First-principles data

formula	case	theory	on-site force constant of As (softest direction) [eV/Å²]	on-site force constant of As (intermediate direction) [eV/Å²]	on-site force constant of As (stiffest direction) [eV/Å²]
rock-salt MgO	As interstitial defect, charge state -1	HSE06	22.0	22.0	38.1